crystal & symmetry & case & method & remark & substitutional energy [eV] \\
\hline
Cs$_{3}$NaPb$_{4}$ & P2$_{1}$/m & antimony atom occupying a lead lattice site (5-fold site), site fraction 1/16 & r2SCAN meta-GGA & doubtful & -0.01 \\
ZrSn$_{3}$S$_{5}$Te$_{3}$ & P3m1 & arsenic atom occupying a sulfur lattice site (site 1 of 5), site fraction 1/15 & rVV10 & - & 0.95 \\
Mg$_{3}$Sc$_{3}$Rh$_{2}$ & P$\bar{6}$2m & lutetium atom occupying a scandium lattice site, site fraction 1/9 & SevenNet-0 (machine-learned potential) & - & 0.06 \\
Ge$_{15}$Si & Fmm2 & gallium atom occupying a germanium lattice site (site 4 of 5), site fraction 1/30 & DFT (PBEsol) & - & 0.15 \\
Ge2SSe & P3m1 & As substituting for Se, 1 in 9 & HSE06 hybrid DFT & doubtful: it includes the strain energy of another functional's geometry & 0.67 \\
calcium wolframate & C2/c & zirconium atom occupying a calcium lattice site, site fraction 1/4 & DFT (PBEsol) & doubtful: it relaxed to a cell whose proportions differ from the given one's by over 8% & 1.98 \\
Al$_{2}$SiSe & I$\bar{4}$2d & arsenic atom occupying a silicon lattice site, site fraction 1/8 & DFT-LDA & doubtful: it includes the strain energy of another functional's geometry & -0.47 \\
MgPd$_{7}$As$_{2}$Te$_{2}$ & I4/mmm & chlorine atom occupying a tellurium lattice site, site fraction 1/4 & HSE06 hybrid DFT & doubtful: it includes the strain energy of another functional's geometry & 0.58 \\
V2Ru & I4/mmm & Pd substituting for Ru, 1 in 9 & DFT (PBEsol) & - & 1.11 \\
LiNbO3-type zinc metatitanate & R3c & iridium atom occupying a zinc lattice site, site fraction 1/8 & r2SCAN meta-GGA & - & 4.03 \\
ZnGeO3 & Pnma & Ag substituting for Zn, 1 in 8 & r2SCAN meta-GGA & - & 4.06 \\
TiNbMoGa & P4mm & Ge substituting for Ga, 1 in 8 & HSE06 hybrid DFT & - & -0.13 \\